Computed values

compound, space group, case, theory, ionization potential [eV]
CoMnO₄, No. 74, "(110) face, 6.0-Å-thick slab", r2SCAN, 6.72